| Compound | Symmetry | System | Functional | Remark | Result |
|---|---|---|---|---|---|
| Co | P6₃/mmc | cleavage along a (0001) plane doped with Ru at Co sites, 4.78 Ru atoms/nm² (1 per 4 primitive surface cells), charge-neutral supercell, cleaved between atomic layers 1.98 Å apart | r²SCAN+rVV10 on rescaled PBEsol geometries | the same calculation in PBEsol missed its lab check | change in relaxed ideal work of fracture per Ru atom (energy at the new surface minus that in the bulk, negative if embrittling) -0.06 eV; relative change in relaxed work of separation with respect to the pure crystal -0.9 % |
| acid dissociation equilibrium [Ga(C₆H₅N₃)(H₂O)₅]³⁺ ⇌ [Ga(C₆H₅N₃)(OH)(H₂O)₄]²⁺ + H⁺ in water | - | ligand, in any protonation state: benzotriazole | PBE0-D3(BJ)/SMD//B3LYP-D4 with no outer waters and a literature proton hydration energy | the same calculation in ωB97M-V/SMD missed its lab check; the method's mean absolute error on like measurements is 4.1 log units | acid dissociation exponent at 25 °C -1.5 |
| amorphous TiO₂ with 4.1 OH per 100 Å² of surface | - | reaction O-H* + Mo(NMe2)4 → O-Mo(NMe2)3* + HNMe2 (Mo(NMe2)4 = tetrakis(dimethylamido)molybdenum), 1.46 nm² supercell, gas pressure 10 Pa | transition-state theory on optB88-vdW//r²SCAN+rVV10 | not checked against measurements; one patch of a glass that a learned potential made | Arrhenius activation energy of the gaseous product's desorption step, 250 °C 0.83 eV; log10[k_des(product) (s⁻¹)] at 250 °C 10.5 |
| pristine Al(111) | - | surface Al atom (bonded to 8 Al, and to Mo of the adsorbate; level with the adsorbate-free surface's top heavy atom; one of 2 alike) beside the adsorbed product of the step MoCl5 → MoCl4* + Cl*, θ = 0.91 nm⁻² | r²SCAN on r²SCAN+rVV10 geometries | the product may have lower forms | atoms-in-molecules (AIM) charge on Al in the ground state 0.57 e; q_Bader(Al) with the core hole (hole charge included) -1.18 e; max–min spread in initial-state Al 2p3/2 chemical shifts among like atoms 0.07 eV |
| amorphous InGaZnO4 (cooled at 3 K/ps) | - | O atom (neighbours Ga at 1.87 Å (which has 4 O), Zn at 2.00 Å (4 O), Zn at 2.13 Å (4 O), In at 2.22 Å (6 O); 2.42 Å from the defect) at interstitial H (charge -1; as H on metal; nearest metals Zn at 1.7 Å, Zn at 1.9 Å, In at 2.2 Å, Ga at 2.7 Å and Ga at 3.1 Å) | r²SCAN | such values missed their lab check; a learned potential made the glass; usually not the lowest form at this charge; includes a lasting rearrangement of the glass | electric quadrupole coupling constant C_Q of the O-17 nucleus -3.37 MHz; asymmetry parameter of the nuclear quadrupole interaction 0.79 |
| amorphous-phase Ga₂O₃ | - | Ga atom (bonded to 5 O; 3.46 Å from the defect) at interstitial H (charge -1; as H on metal; nearest metals Ga at 1.5 Å, Ga at 2.3 Å, Ga at 3.0 Å, Ga at 3.4 Å and Ga at 3.5 Å) | r²SCAN | such values missed their lab check; a learned potential made the glass; usually not the lowest form at this charge; includes a lasting rearrangement of the glass | ⁷¹Ga quadrupole coupling constant (C_Q) 12.8 MHz; asymmetry parameter of the nuclear quadrupole interaction 0.75 |
| gaseous Zr(NMe2)2(OH)2 | - | name: bis(dimethylamido)dihydroxozirconium | binary-encounter-Bethe (BEB) theory on Hartree-Fock orbitals with an ωB97M-V threshold | not checked against measurements; Hartree-Fock's electronic state may differ from DFT's | total electron-impact ionization cross section at 8 eV 0.0487 Å²; total electron-impact ionization cross section at 10 eV 0.567 Å²; total electron-impact ionization cross section at 12 eV 1.24 Å²; total electron-impact ionization cross section at 15 eV 3.05 Å²; total electron-impact ionization cross section at 20 eV 7.70 Å²; total electron-impact ionization cross section at 30 eV 14.9 Å² |
| wurtzite GaN | - | W in an interstitial position, spin state with total moment 0 μB for defect charge +4 and 1 μB for defect charge +3, metastable form of the defect at charge +3 | HSE06 | - | trap level E_t − E_v (+4/+3) 1.38 eV; trap depth E_c − E_t (+4/+3) 1.83 eV |
| hydrogenated a-SiCN containing 39 atom % H (Si₃₆N₂₂C₂₈H₅₄ supercell) | - | reaction Si-N + HCl → Si-Cl + H-N of one molecule with one Si-N bond, at one 1.79 Å bond picked for a low product and as typical, with the attacked Si bonded to 4 N, and the leaving N to 3 Si at angles of 112° and 127° to the bond, before the molecule comes | r²SCAN+rVV10 | the glass is a bond-switching model | Bader effective charge of the Si being attacked 3.08 e; QTAIM charge of the leaving N atom -2.32 e |
| amorphous 5:1:3 indium-gallium-zinc oxide | - | O atom (bonded to 1 In, 1 Ga and 1 Zn; to 1 In, 1 Ga and 2 Zn without the defect; 2.89 Å from the defect) at an O vacancy (charge +2; the missing O was bonded to 2 In and 2 Zn; nearest metals Zn at 2.3 Å, In at 2.6 Å, Zn at 2.8 Å, In at 2.8 Å and Ga at 3.1 Å) | r²SCAN | not checked against measurements; a learned potential made the glass; includes a lasting rearrangement of the glass; without the cell's charged background, about 0.2 eV higher per unit of positive charge; with the core hole its sign may differ | initial-state oxygen 1s core-electron binding energy minus its mean value in the film without defects -0.14 eV; initial-state O 1s core-level binding energy shift relative to the same atom in the defect-free structure -0.40 eV |
| bare W(100) surface | - | one impact of a neutral 15 eV He atom, incident along the normal, on a line that passes 1.18 Å from W at the top and 1.37 Å from W 1.5 Å below the top, slab at 0 K | r²SCAN molecular dynamics | not checked against measurements; one trajectory, not a mean | relaxed depth of the He that stays (below the host's highest atom, negative above it) 2.0 Å; distance from the He that stays to the nearest W atom (after relaxing) 1.70 Å; number of the slab's bonds left broken (between the atoms that remain, after relaxing) 1; number of new bonds in the slab (between the atoms that remain, after relaxing) 0.00 |
| gaseous CoCl2(PMe3) | - | name: dichloro(trimethylphosphine)cobalt | ωB97M-V//ωB97X-D3(BJ) | - | ground-state multiplicity 4 |
| ZrO₂ | Pca2₁ | Y atom occupying a Zr lattice site, chemical potentials referenced to the elemental phases | HSE06 | a hybrid suits this metal reservoir poorly; not checked against measurements | midgap formation energy 0.54 eV; equilibrium charge state for a mid-gap Fermi level -1 e; E_f(q = +1, E_F = E_VBM) 1.60 eV; E_f(q = -1, E_F = E_VBM) 3.30 eV |
| diamond cubic Si | Fd-3m | C substitutional next to a N substitutional, charge -1, C3v symmetry, atom: the defect's C, with 3 Si as neighbours | r²SCAN | - | largest eigenvalue of the on-site force-constant matrix (all other atoms held fixed) 22.8 eV/Å²; self-force constant along the middle principal axis with the rest of the lattice frozen 22.3 eV/Å²; on-site force constant along the softest direction (all other atoms fixed) 4.89 eV/Å² |
| bare monoclinic HfO2(-111) | - | surface Hf atom (bonded to 6 O, and to Si of the adsorbate; 1.3 Å below the adsorbate-free surface's top heavy atom) beside reacted Si2H6 (split into SiH3 (on O) and SiH3 (on Hf)), coverage 0.76 per nm² | PBEsol ΔSCF on r²SCAN+rVV10 geometries | its lab check passed, but had no case like this; its calibration, in a metal, may not carry over; other products may be lower; less sure for a transition metal in a compound | hafnium 4f7/2 ionisation energy referred to the adsorbate-free surface's vacuum level after calibration against a single measured line 21.03 eV |
| methylated amorphous SiO₂ with 2.8 Si-CH₃/nm² and 1.4 OH/nm² (model of SiOCH) | - | reaction O-[C3H9Si]* + AlCl3 → O-AlCl2* + [C3H9Si]Cl at a full inhibitor layer of (dimethylamino)trimethylsilane (bound by SiMe3(NMe2) + H* → SiC3H9* + C2H7N; 0.7 per nm²), supercell area of 1.45 nm² | ωB97M-V//r²SCAN+rVV10 | not checked against measurements; one patch of a glass that a learned potential made; the slab may have a lower form | E_TS relative to the separated reactants 0.04 eV; E_a from the adsorbed state 1.30 eV; final-state energy with products adsorbed, relative to reactants at infinite separation -1.05 eV; reaction energy including product desorption, relative to the separated reactants 0.05 eV |
| polar orthorhombic (Pca21) HfO2 with Si on 6.25% of the cation sites and uncompensated vacancies on 3.12% of the O sites | - | stress-free, one quasi-random Hf30Si2O62 cell, lowest unconstrained path found for polarization reversal in 32 formula units | r²SCAN+rVV10 | not checked against measurements; the saddle didn't fully converge; the path passes a structure below both polar states; the saddle is unconfirmed; a path that begins at a vacancy wasn't tried | ferroelectric switching barrier 60.1 meV per formula unit |
| zinc-blende AlAs | F-43m | O atom occupying an As lattice site, 1E20 defects/cm3 of charge +1, O relaxes away from the ideal site, phonon scattering by carriers not included | HSE06 (partly with r²SCAN force constants) + T-matrix and Boltzmann transport | the same calculation in r2SCAN missed its lab check on dopants that give free carriers; the defect's scattering is probably a little low | average phonon-defect relaxation rate 1/τ at 0.5 THz, force-constant change only 0.030 ns⁻¹; average phonon-defect relaxation rate 1/τ at 1 THz, force-constant change only 0.63 ns⁻¹; average phonon-defect relaxation rate 1/τ at 1.5 THz, force-constant change only 5.2 ns⁻¹; average phonon-defect relaxation rate 1/τ at 2 THz, force-constant change only 36 ns⁻¹; average phonon-defect relaxation rate 1/τ at 3 THz, force-constant change only 75 ns⁻¹; average phonon-defect relaxation rate 1/τ at 4 THz, force-constant change only 110 ns⁻¹ |
| MoCl₅ adsorbed on H-precovered Mo(321) with 10.8 H atoms per nm² | - | A = 1.11 nm² | optB88-vdW//rev-vdW-DF2 | the same calculation in rev-vdW-DF2 missed its lab check on clean surfaces; the layer rearranges into a higher form than its reference, and a lower one may exist; it may split as it lands; an adsorbed state may be short-lived | change in E_ads with respect to the pristine surface (positive = less strongly bound) 2.25 eV |
| dissociative electron capture by gaseous MoF(NH₂) to give Mo(NH₂)⁻ and atomic fluorine | - | - | B2GP-PLYP-D3(BJ)//ωB97X-D3(BJ) | not checked against measurements | minimum energy thermochemically required for the reaction at 0 K 5.10 eV |
| gaseous Ru(CH3O)Cl3 | - | - | PW6B95-D3(BJ)//ωB97X-D3(BJ) | a ground state's spin is unsure | ΔE(singlet → triplet) 16.8 kJ mol⁻¹; energy of the quintet relative to the singlet 25.1 kJ/mol |
| wurtzite GaN with Zn on 8.33% of the cation sites and Zr on 8.33% of the cation sites | - | (0001) film at -2% biaxial strain, one quasi-random Ga40Zn4Zr4N48 cell | PBEsol | not checked against measurements | longitudinal wave velocity along the c axis at constant electric displacement 7.64 km/s |
| ScAl7N8 | Cm | Mo on Al's site, an ordered alloy, on the 2a site with 4 N neighbours at a mean 1.91 Å | r²SCAN with HSE06 band edges | such peaks were too low in GaN | PL band maximum ħω_max for radiative capture of a CBM electron in charge state +2 2.67 eV |
| TaLiO₃ | R3c | LiNbO₃-type crystal, [10-1-1] tensile test, cell otherwise free to relax | r²SCAN | - | Ta-O bond length (most elongated bond of this type) under a tensile strain of 0% 2.068 angstrom; Ta-O bond length (most elongated bond of this type) under a tensile strain of 1% 2.096 angstrom; Ta-O bond length (most elongated bond of this type) under a tensile strain of 2.5% 2.148 angstrom; Ta-O bond length (most elongated bond of this type) under a tensile strain of 5% 2.249 angstrom; Ta-O bond length (most elongated bond of this type) under a tensile strain of 6.2% 2.304 angstrom; Ta-O bond length (most elongated bond of this type) under a tensile strain of 7.5% 2.360 angstrom |